Computed values

interstitial H in a non-crystalline In-Ga-Zn mixed oxide (In:Ga:Zn = 2:1:2 by moles of metal), 161-atom supercell, sample 4; r2SCAN (remark: a learned potential made the glass; not checked against measurements); site-averaged energy over all O sites above the lowest-energy form found, q = +1: 1.04 eV; SD of the energy over all O sites, q = +1: 0.42 eV
the gas-phase dissociative electron attachment e⁻ + CF3SO3H → CF2SO2OH + F⁻, parent molecule: trifluoromethanesulfonic acid; PBE0-D3(BJ)//ωB97X-D3(BJ) (remark: not checked against measurements); 0 K thermochemical threshold energy: 1.84 eV
AlCl3 adsorbed on H-terminated Ge(100)-(2×1) with one H per dimer atom, molecular adsorption, coverage 0.78 nm⁻²; HSE06-D3//r2SCAN+rVV10 (remark: not checked against measurements); adsorption energy with respect to 1/2 Al2Cl6(g): -0.34 eV
O interstitial in an amorphous In-Zn mixed oxide (In:Zn = 1:2 by moles of metal), at a site where it rests at charge 0 as a peroxide ion, with O bonded to Zn at 2.00 Å, Zn at 2.07 Å, In at 2.24 Å, and O bonded to In at 2.19 Å, In at 2.51 Å, Fermi level at the conduction band minimum, against ½O2; HSE06 (remark: a learned potential made the glass; not checked against measurements, and a related check on crystals missed; one site in one model); energy required to form the defect in charge state 0: 0.60 eV; energy required to form the defect in charge state -2: -0.89 eV
low-density non-crystalline InGaZnO4 (mass density 5.53 g/cm³), O atom (bonded to 2 In and 1 Ga; 3.48 Å from the defect) at interstitial H (charge -1; as a hydroxyl; nearest metals Zn at 2.3 Å, Zn at 2.4 Å, Ga at 3.0 Å, In at 3.0 Å and Zn at 3.0 Å); r2SCAN (remark: not checked against measurements; a learned potential made the glass; metals trap two of the electrons, and in HSE06 such forms are almost never as stable as charge +1; includes a lasting rearrangement of the glass; without the cell's charged background, about 0.2 eV higher per unit of positive charge; with the core hole its sign may differ); initial-state O 1s core-level binding energy shift relative to the O average in the defect-free film: 0.29 eV; initial-state oxygen 1s core-electron binding energy minus that of the same atom without the defect: -0.24 eV
hydroxylated anatase TiO2(001), with 4.7 terminal OH per nm², after adsorbing 6.2 HCl per nm², 1.28 nm² cell; HSE06//r2SCAN+rVV10; E_VBM − E_vac of the slab: -8.28 eV; conduction band edge position of the slab vs. vacuum: -4.99 eV
4H-SiC (P63mc) doped with boron to 1.3×10²¹ cm⁻³ (2.78% of the silicon sites), neutral dopant in a periodic supercell, hexagonal site with 4 C neighbors, undoped r2SCAN lattice parameters, 3m site symmetry, without SOC; TASK on r2SCAN geometries (remark: not checked against measurements; another form is close in energy, and other methods may prefer it); shift of the valence band maximum on doping, referenced to the host atomic cores: 0.168 eV; spectral weight retained by the valence band edge: 93 %; B contribution to the valence band maximum: 1.6 %; host-core-aligned shift of the conduction band minimum (CBM) with doping: 0.113 eV; fraction of spectral weight preserved at the conduction band edge: 99 %; fraction of the conduction band edge state on boron: 0.2 %
WC (tungsten monocarbide) (P-6m2, No. 187), isolated [0001] wire in vacuum, 1.06 nm in diameter,, 24 atoms per unit cell, composition W12C12, T = 300 K, transport along the wire axis; PBEsol + non-self-consistent spin-orbit coupling on rescaled r2SCAN geometries (remark: not checked against measurements; functionals differ widely on its moments); Sharvin conductance: 9.85 G₀; area-specific ballistic conductance G_bal/A: 0.872 ×10¹⁵ S/m²; specific ballistic conductance (G/A) divided by its bulk value: 3.65; conductivity relative to bulk at the same constant relaxation time: 2.54